Relaxed structures from a DFT study of interstitial Mg at the threading edge (a-type) dislocation in AlN (P63mc)

They can include metastable forms and reference structures, such as a clean host or a free molecule. Learned potentials proposed many of the starting structures, and made any amorphous part.

The defect in the perfect supercell (Al336MgN336, charge -2), relaxed in r2SCAN:
673
Lattice="17.088 -18.8346 0 20.1949 18.8346 0 0 0 9.9566" pbc="T T T"
Al 15.558 -14.369 0.013
Al 21.828 -14.339 0.017
Al 23.311 -11.654 -0.001
Al 1.581 -0.975 0.018
Al 4.667 -0.908 0
Al 7.773 -0.902 -0.001
Al 3.118 1.783 0.016
Al 6.223 1.791 0
Al 9.329 1.79 0
Al 7.792 4.48 0.001
Al 10.885 4.482 -0.001
Al 20.193 15.23 0.001
Al 23.316 15.223 0.001
N 17.189 -15.323 0.202
Al 18.814 -14.307 0.245
Al 17.126 -17.23 0.262
N 13.928 -11.595 1.816
N 17.102 -11.625 1.813
N 34.151 1.758 1.818
N 32.537 4.492 1.817
N 21.855 -14.331 1.91
N 15.334 -14.238 1.924
N 10.856 -11.654 1.865
N 20.249 -11.595 1.86
N 23.324 -11.647 1.9
N 9.313 -8.968 1.878
N 15.53 -8.95 1.864
N 24.865 -8.963 1.893
N 12.409 -8.944 1.867
N 18.649 -8.948 1.873
N 21.769 -8.942 1.885
N 7.768 -6.285 1.889
N 10.868 -6.27 1.883
N 13.979 -6.268 1.878
N 17.089 -6.267 1.879
N 20.2 -6.267 1.884
N 23.31 -6.268 1.889
N 26.411 -6.279 1.891
N 29.513 -6.286 1.892
N 6.222 -3.603 1.898
N 9.324 -3.59 1.893
N 12.43 -3.585 1.889
N 15.536 -3.582 1.886
N 18.643 -3.582 1.887
N 21.75 -3.583 1.888
N 24.856 -3.586 1.888
N 27.958 -3.593 1.888
N 31.06 -3.601 1.886
N 1.588 -1.002 1.912
N 35.697 -0.981 1.866
N 4.677 -0.924 1.901
N 7.78 -0.905 1.899
N 10.882 -0.899 1.895
N 13.986 -0.896 1.893
N 17.09 -0.895 1.891
N 20.195 -0.895 1.89
N 23.299 -0.897 1.888
N 26.403 -0.9 1.885
N 29.504 -0.907 1.879
N 32.606 -0.919 1.876
N 3.144 1.766 1.909
N 6.243 1.79 1.902
N 9.339 1.791 1.9
N 12.438 1.793 1.897
N 15.539 1.794 1.894
N 18.642 1.794 1.892
N 21.745 1.793 1.89
N 24.848 1.791 1.885
N 27.948 1.788 1.877
N 31.048 1.784 1.865
N 7.81 4.486 1.902
N 10.893 4.484 1.899
N 13.99 4.483 1.897
N 17.091 4.482 1.895
N 20.193 4.482 1.892
N 23.294 4.482 1.888
N 26.392 4.482 1.881
N 29.48 4.483 1.867
N 9.333 7.177 1.898
N 12.434 7.172 1.897
N 15.537 7.171 1.896
N 18.641 7.17 1.895
N 21.745 7.17 1.892
N 24.849 7.17 1.887
N 27.951 7.173 1.877
N 10.878 9.863 1.895
N 13.981 9.857 1.895
N 17.087 9.856 1.895
N 20.193 9.856 1.895
N 23.3 9.856 1.893
N 26.406 9.858 1.887
N 15.528 12.539 1.892
N 18.638 12.539 1.895
N 21.749 12.539 1.897
N 24.86 12.537 1.894
N 17.073 15.21 1.887
N 20.192 15.216 1.901
N 23.318 15.206 1.901
N 17.084 -17.315 2.088
N 18.869 -14.218 2.076
Mg 17.091 -15.256 2.321
Al 13.889 -15.265 2.374
Al 12.427 -12.559 2.429
Al 15.502 -12.473 2.373
Al 17.088 -9.854 2.448
Al 13.965 -9.842 2.45
Al 20.311 -15.263 2.492
Al 21.757 -12.553 2.49
Al 18.682 -12.454 2.468
Al 10.873 -9.866 2.458
Al 23.306 -9.862 2.483
Al 26.41 -9.868 2.485
Al 20.213 -9.837 2.471
Al 9.322 -7.178 2.473
Al 12.423 -7.165 2.467
Al 15.534 -7.169 2.463
Al 18.643 -7.168 2.469
Al 21.754 -7.164 2.477
Al 24.856 -7.175 2.481
Al 27.961 -7.179 2.482
Al 4.671 -4.503 2.49
Al 7.772 -4.491 2.483
Al 10.875 -4.483 2.478
Al 13.982 -4.482 2.475
Al 17.089 -4.482 2.474
Al 20.196 -4.482 2.477
Al 23.303 -4.481 2.479
Al 26.407 -4.487 2.479
Al 29.511 -4.491 2.478
Al 3.131 -1.836 2.509
Al 6.224 -1.805 2.49
Al 9.326 -1.797 2.486
Al 12.431 -1.795 2.482
Al 15.536 -1.794 2.48
Al 18.642 -1.793 2.479
Al 21.748 -1.794 2.479
Al 24.854 -1.795 2.477
Al 27.958 -1.798 2.474
Al 31.06 -1.803 2.471
Al 34.156 -1.83 2.474
Al 1.622 0.798 2.503
Al 35.658 0.804 2.48
Al 4.687 0.879 2.49
Al 7.779 0.891 2.491
Al 10.881 0.894 2.488
Al 13.985 0.895 2.485
Al 17.09 0.896 2.482
Al 20.194 0.896 2.481
Al 23.299 0.895 2.478
Al 26.404 0.894 2.473
Al 29.507 0.891 2.464
Al 32.609 0.886 2.45
Al 6.259 3.584 2.51
Al 9.34 3.584 2.493
Al 12.436 3.585 2.488
Al 15.538 3.586 2.485
Al 18.642 3.586 2.483
Al 21.746 3.586 2.48
Al 24.848 3.585 2.475
Al 27.947 3.584 2.466
Al 31.037 3.585 2.45
Al 7.774 6.276 2.489
Al 10.878 6.275 2.488
Al 13.983 6.275 2.486
Al 17.088 6.276 2.485
Al 20.194 6.276 2.483
Al 23.3 6.275 2.479
Al 26.405 6.275 2.471
Al 29.511 6.274 2.458
Al 12.427 8.964 2.485
Al 15.534 8.964 2.485
Al 18.641 8.965 2.485
Al 21.748 8.965 2.483
Al 24.855 8.964 2.478
Al 27.962 8.964 2.47
Al 13.977 11.651 2.483
Al 17.086 11.652 2.484
Al 20.195 11.654 2.485
Al 23.303 11.653 2.485
Al 26.413 11.65 2.481
Al 15.525 14.334 2.48
Al 18.638 14.339 2.485
Al 21.751 14.34 2.489
Al 20.194 17.026 2.492
N 15.52 -12.413 4.237
N 34.041 3.524 4.239
N 12.422 -12.557 4.339
N 18.645 -12.437 4.326
N 17.087 -9.822 4.349
N 35.63 0.831 4.34
N 20.27 -15.293 4.355
N 21.746 -12.557 4.395
N 10.867 -9.862 4.359
N 23.307 -9.863 4.383
N 26.412 -9.868 4.385
N 13.963 -9.83 4.35
N 20.209 -9.835 4.372
N 9.32 -7.176 4.373
N 12.422 -7.159 4.366
N 15.532 -7.154 4.362
N 18.645 -7.155 4.368
N 21.755 -7.161 4.377
N 24.857 -7.175 4.381
N 27.96 -7.18 4.382
N 4.668 -4.499 4.39
N 7.774 -4.493 4.383
N 10.876 -4.481 4.377
N 13.982 -4.475 4.374
N 17.09 -4.475 4.373
N 20.197 -4.476 4.376
N 23.303 -4.48 4.378
N 26.405 -4.488 4.379
N 29.508 -4.494 4.378
N 3.122 -1.816 4.409
N 6.231 -1.81 4.388
N 9.331 -1.798 4.385
N 12.434 -1.792 4.381
N 15.538 -1.79 4.379
N 18.643 -1.79 4.378
N 21.747 -1.792 4.378
N 24.85 -1.795 4.377
N 27.952 -1.802 4.373
N 31.052 -1.811 4.37
N 34.154 -1.826 4.375
N 1.625 0.852 4.366
N 4.705 0.868 4.379
N 7.789 0.889 4.389
N 10.887 0.894 4.387
N 13.988 0.897 4.384
N 17.09 0.898 4.382
N 20.193 0.897 4.38
N 23.296 0.895 4.377
N 26.396 0.892 4.372
N 29.492 0.886 4.362
N 32.581 0.872 4.351
N 6.238 3.582 4.409
N 9.336 3.584 4.392
N 12.436 3.586 4.388
N 15.538 3.586 4.385
N 18.641 3.586 4.383
N 21.743 3.585 4.38
N 24.843 3.584 4.374
N 27.939 3.582 4.365
N 31.025 3.581 4.351
N 7.773 6.277 4.389
N 10.879 6.276 4.388
N 13.984 6.275 4.386
N 17.089 6.275 4.385
N 20.193 6.275 4.382
N 23.297 6.275 4.378
N 26.4 6.275 4.372
N 29.504 6.277 4.358
N 12.428 8.964 4.385
N 15.534 8.963 4.385
N 18.64 8.963 4.384
N 21.746 8.963 4.383
N 24.852 8.964 4.378
N 27.958 8.966 4.37
N 13.976 11.649 4.383
N 17.086 11.651 4.384
N 20.194 11.651 4.385
N 23.301 11.652 4.385
N 26.41 11.652 4.38
N 15.523 14.332 4.379
N 18.638 14.339 4.385
N 21.75 14.341 4.389
N 20.192 17.038 4.397
N 17.023 -15.211 4.488
Al 15.347 -14.246 4.573
Al 17.072 -17.137 4.746
Al 18.72 -14.288 4.725
Al 10.874 -11.663 4.938
Al 13.974 -11.636 4.942
Al 17.076 -11.63 4.927
Al 15.528 -8.956 4.941
Al 31.052 1.789 4.942
Al 34.141 1.786 4.932
Al 32.596 4.475 4.942
Al 21.743 -14.367 5.023
Al 23.295 -11.667 4.977
Al 20.197 -11.638 4.98
Al 9.32 -8.972 4.958
Al 12.419 -8.957 4.95
Al 18.643 -8.959 4.951
Al 21.754 -8.96 4.968
Al 24.854 -8.973 4.973
Al 7.768 -6.283 4.969
Al 10.871 -6.275 4.963
Al 13.978 -6.273 4.958
Al 17.088 -6.274 4.957
Al 20.197 -6.274 4.964
Al 23.305 -6.276 4.969
Al 26.408 -6.282 4.97
Al 29.513 -6.284 4.971
Al 6.218 -3.595 4.978
Al 9.322 -3.589 4.972
Al 12.428 -3.586 4.968
Al 15.535 -3.586 4.965
Al 18.642 -3.586 4.966
Al 21.749 -3.587 4.967
Al 24.855 -3.588 4.968
Al 27.959 -3.592 4.966
Al 31.064 -3.596 4.966
Al 1.564 -0.89 5.024
Al 4.672 -0.906 4.987
Al 7.772 -0.901 4.978
Al 10.877 -0.898 4.974
Al 13.983 -0.897 4.971
Al 17.089 -0.897 4.97
Al 20.195 -0.897 4.969
Al 23.3 -0.898 4.967
Al 26.405 -0.9 4.964
Al 29.509 -0.902 4.958
Al 32.612 -0.908 4.954
Al 35.71 -0.915 4.984
Al 3.14 1.774 4.98
Al 6.225 1.785 4.987
Al 9.328 1.791 4.98
Al 12.432 1.792 4.976
Al 15.537 1.793 4.973
Al 18.642 1.793 4.971
Al 21.747 1.792 4.969
Al 24.851 1.792 4.965
Al 27.953 1.79 4.957
Al 7.773 4.481 4.989
Al 10.878 4.482 4.979
Al 13.984 4.482 4.976
Al 17.089 4.483 4.974
Al 20.194 4.483 4.971
Al 23.297 4.483 4.968
Al 26.399 4.482 4.961
Al 29.498 4.482 4.95
Al 9.318 7.171 4.977
Al 12.427 7.171 4.976
Al 15.534 7.172 4.975
Al 18.641 7.173 4.973
Al 21.747 7.173 4.971
Al 24.853 7.173 4.966
Al 27.96 7.172 4.957
Al 10.872 9.861 4.974
Al 13.979 9.86 4.974
Al 17.088 9.862 4.974
Al 20.195 9.863 4.974
Al 23.301 9.863 4.971
Al 26.409 9.861 4.966
Al 15.531 12.547 4.972
Al 24.857 12.549 4.975
Al 18.642 12.553 4.974
Al 21.748 12.555 4.976
Al 17.081 15.232 4.971
Al 23.306 15.239 4.987
Al 20.196 15.251 4.978
Al 16.833 -15.075 6.415
N 15.205 -14.16 6.425
N 17.022 -17.132 6.609
N 18.694 -14.239 6.581
N 10.856 -11.653 6.837
N 13.952 -11.612 6.84
N 17.069 -11.648 6.832
N 12.412 -8.948 6.848
N 15.53 -8.949 6.841
N 3.172 1.753 6.845
N 31.047 1.783 6.842
N 34.154 1.8 6.836
N 29.486 4.483 6.848
N 32.566 4.48 6.841
N 21.715 -14.375 6.914
N 23.302 -11.663 6.875
N 20.2 -11.636 6.877
N 9.313 -8.968 6.857
N 18.641 -8.957 6.851
N 21.757 -8.957 6.866
N 24.858 -8.97 6.872
N 7.767 -6.284 6.868
N 10.869 -6.272 6.862
N 13.979 -6.269 6.858
N 17.089 -6.268 6.857
N 20.198 -6.271 6.863
N 23.306 -6.273 6.868
N 26.409 -6.281 6.87
N 29.513 -6.285 6.87
N 6.221 -3.6 6.876
N 9.323 -3.59 6.871
N 12.429 -3.585 6.867
N 15.536 -3.582 6.865
N 18.643 -3.583 6.865
N 21.749 -3.585 6.867
N 24.855 -3.588 6.867
N 27.958 -3.593 6.866
N 31.063 -3.597 6.865
N 1.557 -0.863 6.915
N 4.68 -0.917 6.883
N 7.779 -0.904 6.878
N 10.882 -0.898 6.874
N 13.986 -0.896 6.871
N 17.09 -0.895 6.869
N 20.195 -0.895 6.868
N 23.299 -0.898 6.867
N 26.403 -0.901 6.864
N 29.505 -0.906 6.858
N 32.61 -0.907 6.853
N 35.71 -0.917 6.88
N 6.24 1.783 6.883
N 9.335 1.791 6.879
N 12.436 1.793 6.875
N 15.539 1.794 6.873
N 18.642 1.794 6.871
N 21.745 1.793 6.868
N 24.848 1.791 6.864
N 27.949 1.788 6.857
N 7.773 4.482 6.883
N 10.882 4.483 6.878
N 13.986 4.483 6.875
N 17.09 4.483 6.873
N 20.193 4.483 6.871
N 23.294 4.482 6.867
N 26.393 4.482 6.86
N 9.324 7.173 6.877
N 12.43 7.172 6.875
N 15.536 7.171 6.874
N 18.641 7.171 6.873
N 21.745 7.171 6.87
N 24.849 7.172 6.865
N 27.951 7.173 6.856
N 10.875 9.862 6.873
N 13.98 9.859 6.873
N 17.087 9.859 6.873
N 20.193 9.86 6.873
N 23.299 9.86 6.871
N 26.405 9.861 6.865
N 15.53 12.544 6.871
N 18.64 12.549 6.874
N 21.747 12.549 6.876
N 24.855 12.548 6.873
N 17.079 15.229 6.869
N 20.195 15.243 6.877
N 23.303 15.239 6.882
Al 14.005 -15.214 7.383
Al 12.423 -12.557 7.409
Al 15.514 -12.594 7.383
Al 18.624 -12.59 7.4
Al 10.873 -9.867 7.437
Al 17.08 -9.869 7.425
Al 20.193 -9.86 7.448
Al 13.974 -9.848 7.429
Al 12.424 -7.168 7.446
Al 15.535 -7.171 7.442
Al 18.64 -7.175 7.447
Al 31.066 -1.797 7.448
Al 29.51 0.891 7.443
Al 32.619 0.901 7.428
Al 35.746 0.923 7.405
Al 27.951 3.584 7.445
Al 31.048 3.58 7.429
Al 26.406 6.275 7.45
Al 29.513 6.275 7.437
Al 27.962 8.965 7.449
Al 19.996 -15.316 7.521
Al 21.73 -12.585 7.462
Al 23.297 -9.874 7.459
Al 26.406 -9.871 7.463
Al 9.321 -7.178 7.452
Al 21.75 -7.173 7.455
Al 24.854 -7.179 7.459
Al 27.96 -7.18 7.461
Al 4.661 -4.486 7.465
Al 7.77 -4.49 7.462
Al 10.874 -4.483 7.457
Al 13.982 -4.483 7.453
Al 17.089 -4.483 7.452
Al 20.195 -4.484 7.455
Al 23.302 -4.485 7.457
Al 26.407 -4.488 7.457
Al 29.513 -4.489 7.457
Al 3.099 -1.775 7.469
Al 6.22 -1.802 7.47
Al 9.324 -1.796 7.464
Al 12.43 -1.794 7.461
Al 15.536 -1.794 7.458
Al 18.642 -1.794 7.457
Al 21.748 -1.795 7.457
Al 24.854 -1.796 7.456
Al 27.959 -1.798 7.452
Al 34.168 -1.8 7.451
Al 4.672 0.888 7.466
Al 7.775 0.893 7.471
Al 10.879 0.895 7.466
Al 13.984 0.896 7.463
Al 17.089 0.896 7.461
Al 20.194 0.896 7.459
Al 23.299 0.895 7.456
Al 26.404 0.893 7.451
Al 1.521 1.083 7.516
Al 6.188 3.581 7.469
Al 9.319 3.584 7.468
Al 12.429 3.585 7.465
Al 15.536 3.586 7.463
Al 18.641 3.586 7.461
Al 21.746 3.586 7.458
Al 24.849 3.585 7.454
Al 7.76 6.272 7.467
Al 10.872 6.275 7.466
Al 13.981 6.276 7.465
Al 17.088 6.276 7.463
Al 20.194 6.277 7.461
Al 23.3 6.276 7.457
Al 12.426 8.964 7.463
Al 15.534 8.966 7.463
Al 18.641 8.967 7.463
Al 21.748 8.967 7.461
Al 24.854 8.966 7.457
Al 13.979 11.654 7.461
Al 17.088 11.657 7.462
Al 20.195 11.659 7.463
Al 23.301 11.658 7.462
Al 26.409 11.655 7.458
Al 15.531 14.343 7.458
Al 18.644 14.353 7.461
Al 21.748 14.354 7.467
Al 20.207 17.064 7.466
Al 17.565 -15.547 8.416
N 13.986 -15.243 9.306
N 12.413 -12.552 9.308
N 15.53 -12.569 9.306
N 18.669 -12.594 9.34
N 10.87 -9.864 9.338
N 17.093 -9.86 9.322
N 13.977 -9.845 9.323
N 20.201 -9.847 9.344
N 12.426 -7.165 9.344
N 15.536 -7.166 9.342
N 18.643 -7.166 9.346
N 31.059 -1.804 9.348
N 34.159 -1.815 9.346
N 29.505 0.888 9.342
N 32.616 0.885 9.325
N 35.77 0.883 9.345
N 27.947 3.581 9.343
N 31.045 3.576 9.323
N 26.402 6.274 9.35
N 29.507 6.275 9.337
N 27.96 8.964 9.348
N 21.777 -12.544 9.363
N 23.31 -9.857 9.359
N 26.413 -9.866 9.363
N 9.322 -7.178 9.351
N 21.752 -7.165 9.354
N 24.857 -7.173 9.358
N 27.961 -7.179 9.36
N 4.674 -4.507 9.364
N 7.776 -4.493 9.361
N 10.878 -4.483 9.356
N 13.984 -4.48 9.352
N 17.09 -4.478 9.352
N 20.196 -4.479 9.354
N 23.302 -4.481 9.356
N 26.406 -4.487 9.357
N 29.51 -4.492 9.356
N 3.139 -1.84 9.366
N 6.231 -1.809 9.369
N 9.332 -1.799 9.363
N 12.435 -1.794 9.36
N 15.538 -1.791 9.357
N 18.643 -1.791 9.357
N 21.747 -1.792 9.356
N 24.851 -1.795 9.355
N 27.954 -1.8 9.352
N 4.685 0.879 9.37
N 7.788 0.887 9.37
N 10.887 0.893 9.365
N 13.988 0.896 9.362
N 17.091 0.897 9.36
N 20.194 0.896 9.358
N 23.297 0.895 9.355
N 26.4 0.892 9.351
N 6.269 3.578 9.365
N 9.346 3.583 9.366
N 12.44 3.585 9.364
N 15.54 3.586 9.363
N 18.642 3.586 9.361
N 21.744 3.585 9.358
N 24.846 3.584 9.353
N 7.782 6.279 9.368
N 10.882 6.276 9.366
N 13.985 6.275 9.364
N 17.089 6.275 9.363
N 20.193 6.274 9.361
N 23.298 6.274 9.357
N 12.429 8.965 9.363
N 15.534 8.963 9.363
N 18.64 8.963 9.362
N 21.747 8.963 9.361
N 24.853 8.963 9.356
N 17.084 11.649 9.361
N 20.193 11.649 9.363
N 23.303 11.649 9.362
N 26.413 11.649 9.357
N 13.977 11.651 9.36
N 15.525 14.336 9.356
N 18.635 14.333 9.361
N 21.752 14.332 9.368
N 20.196 17.005 9.367
N 20.3 -15.232 9.481
N 1.583 0.797 9.476
Al 10.875 -11.664 9.921
Al 13.976 -11.658 9.885
Al 17.099 -11.681 9.879
Al 20.214 -11.652 9.922
Al 9.322 -8.973 9.935
Al 12.427 -8.966 9.926
Al 15.537 -8.974 9.92
Al 18.641 -8.971 9.929
Al 21.752 -8.964 9.943
Al 7.77 -6.284 9.946
Al 10.874 -6.278 9.94
Al 13.982 -6.279 9.935
Al 17.089 -6.278 9.936
Al 20.195 -6.278 9.941
Al 23.303 -6.277 9.946
Al 26.408 -6.28 9.948
Al 29.514 -6.283 9.949
Al 9.323 -3.59 9.95
Al 12.43 -3.589 9.945
Al 15.536 -3.588 9.943
Al 18.642 -3.588 9.944
Al 21.748 -3.588 9.945
Al 24.855 -3.588 9.946
Al 27.96 -3.591 9.944
Al 31.066 -3.592 9.943
Al 13.984 -0.898 9.949
Al 17.089 -0.898 9.948
Al 20.195 -0.898 9.947
Al 23.301 -0.898 9.945
Al 26.407 -0.899 9.942
Al 29.513 -0.901 9.937
Al 32.621 -0.9 9.932
Al 35.728 -0.925 9.927
Al 18.642 1.792 9.949
Al 21.747 1.792 9.947
Al 24.853 1.791 9.943
Al 27.96 1.79 9.935
Al 31.071 1.79 9.921
Al 34.196 1.79 9.884
Al 20.194 4.483 9.95
Al 23.299 4.482 9.946
Al 26.404 4.481 9.938
Al 29.51 4.479 9.926
Al 32.616 4.483 9.885
Al 21.747 7.172 9.949
Al 24.854 7.171 9.944
Al 27.962 7.17 9.935
Al 23.302 9.86 9.95
Al 26.411 9.859 9.944
Al 15.531 12.549 9.949
Al 17.083 15.236 9.945
Al 24.857 -8.969 9.95
Al 6.219 -3.596 9.954
Al 10.878 -0.9 9.952
Al 12.433 1.792 9.954
Al 15.537 1.792 9.951
Al 13.986 4.482 9.954
Al 17.089 4.483 9.952
Al 9.325 7.173 9.955
Al 12.429 7.172 9.954
Al 15.535 7.172 9.953
Al 18.641 7.172 9.952
Al 10.874 9.863 9.952
Al 13.98 9.861 9.952
Al 17.087 9.861 9.952
Al 20.194 9.862 9.952
Al 18.639 12.549 9.952
Al 21.749 12.548 9.954
Al 24.861 12.544 9.951
